DFT results

adsorbed NF$_3$ on fluorinated bixbyite-phase In$_2$O$_3$(111) with a bridging F density of 3.4 nm⁻², coverage 0.56 per nm², reacted: split into NO (with O from the surface, unbound) and 3 × F (on In), 3 F-N bonds opened
functional: r2SCAN+rVV10
remark: not checked against measurements; other products may be lower
E$_{ads}$ for reactive adsorption from the gas phase (negative if exothermic): -4.78 eV